Simulation summary

formula  symmetry  functional  result
Cs2AgAs2O7  Cm, monoclinic  r²SCAN  energy above competing phases 26 meV/atom; cohesive energy 3.89 eV/atom
caesium nitrite  Amm2, orthorhombic  r²SCAN+rVV10  energy above competing phases 13 meV/atom
Cs3MnFeS4  P1, triclinic  GGA-PBE  energy above competing phases -14 meV/atom
CrAsO4  I41md  r²SCAN+U  energy above competing phases 9 meV/atom
MnPdF4  Cmmm, orthorhombic  r²SCAN+U  energy above competing phases 14 meV/atom
Lu2NiOs3  R-3m, rhombohedral  GGA-PBE  energy above competing phases 3 meV/atom
SbSF  P21  r²SCAN+D4  energy above competing phases 51 meV/atom
AgGaSiS4  I-4, tetragonal  HSEsol  energy above competing phases 3 meV/atom
ordered Cs0.5Li0.5F  C2/c, monoclinic  r²SCAN  energy above competing phases -3 meV/atom
LiThCu2P2  P-3m1  r²SCAN  energy above competing phases 58 meV/atom; states at Fermi level 0.34 per eV per atom
NaZnAs  P-6m2, hexagonal  r²SCAN  energy above competing phases 38 meV/atom
K5Mo3Re8O31  Amm2, orthorhombic  r²SCAN  energy above competing phases 52 meV/atom
chromium orthoniobate  Pnc2, orthorhombic  r²SCAN+rVV10  energy above competing phases 9 meV/atom
Ba3Si2B6O16  P-1, triclinic  r²SCAN  energy above competing phases -18 meV/atom
NaCaAs  Pnma, orthorhombic  r²SCAN+rVV10  energy above competing phases 29 meV/atom
CsInBiSb  Pc  r²SCAN+rVV10  energy above competing phases 28 meV/atom
LiBaFeSe3  C2/m, monoclinic  r²SCAN+rVV10  energy above competing phases 36 meV/atom
SbTe2  C2/m, monoclinic  r²SCAN+rVV10  energy above competing phases 38 meV/atom; states at Fermi level 0.14 per eV per atom
NaHgBi  P6_3/mmc, hexagonal  r²SCAN  energy above competing phases 61 meV/atom
Li7P5  I-42m, tetragonal  LAK  energy above competing phases 13 meV/atom
Rh2VSi  I4/mmm, tetragonal  GGA-PBE  energy above competing phases 24 meV/atom
CaCuSc(CN2)3  P6_3, hexagonal  r²SCANh  energy above competing phases 88 meV/atom
KPF6  Cmc21  r²SCAN  energy above competing phases 10 meV/atom
Tl2Pt3S4  P2/m, monoclinic  r²SCAN+rVV10  energy above competing phases 34 meV/atom
Na2ZnGeO4  I-4, tetragonal  r²SCAN+rVV10  energy above competing phases 6 meV/atom
(NH2S2Cl)2(S2Cl2)(Cl2)2  C2  r²SCAN+D4  energy above competing phases 192 meV/atom
PbThF6  Pc, monoclinic  r²SCAN+rVV10  energy above competing phases -41 meV/atom
V9Ir3Si4  Pmm2, orthorhombic  r²SCAN  energy above competing phases 54 meV/atom; states at Fermi level 0.57 per eV per atom
Co2WAl  Fm-3m, cubic  r²SCAN  energy above competing phases 74 meV/atom
NiAs-type magnesium polonide  P6_3/mmc, hexagonal  r²SCAN  energy above competing phases 52 meV/atom
TlMg4AsSe4  R3m, rhombohedral  r²SCAN+rVV10  energy above competing phases 78 meV/atom
MgIrGa  Pnma, orthorhombic  r²SCAN  energy above competing phases 20 meV/atom